Calculated properties

Bi2Sb4SeTe8 [P3m1, #156], +2.25% [1-100]/[11-20] shear strain
functional: AK13
calculated smallest direct gap: 0.418 eV

W2Ru5Al [Amm2, #38]
functional: r2SCAN meta-GGA
bulk modulus: 299 GPa

Sr2LuFeO6 [Fm-3m, #225], +2% (001) biaxial strain
functional: r2SCAN meta-GGA
remark: not the ground state
net magnetic moment: 0.30 μB per atom

MnFe2Zn [P4/mmm, #123]
functional: DFT (PBEsol)
remark: doubtful
net magnetic moment: 0.19 μB per atom

UBiTe [P4/nmm, #129], +2% (001) biaxial strain
functional: DFT (PBEsol)
lattice constant a: 4.430 Å
lattice constant c: 8.840 Å
density: 11.00 g/cm³
mean distance to the nearest neighbour: 3.121 Å
shortest distance from Te to its first shell of neighbours: 3.116 Å
longest distance from Te to its first shell of neighbours: 3.201 Å
measured: unstrained UBiTe (ZrSiS type, P4/nmm): a = 4.434, c = 9.157 Å

ordered Ge0.75Sn0.25S0.5Se0.5 [Pmm2, #25]
functional: DFT (PBEsol)
remark: doubtful: it relaxed to a cell whose proportions differ from the given one's by over 8%
volume: 21.7 Å³ per atom

Cr4Al11 [P-1]
functional: rSCAN
density of states within about 0.4 eV of the Fermi level: 0.367 states/eV per atom
spin polarisation near the Fermi level: -51.58 %
largest spin moment on one atom: 2.219 μB

Mg2Lu2Pt3 [R-3m, #166], keeping the Mg2Sc2Pt3 lattice
functional: r2SCAN meta-GGA
mean distance to the nearest neighbour: 2.652 Å
mean distance from the Lu site to its 13 nearest neighbours: 3.032 Å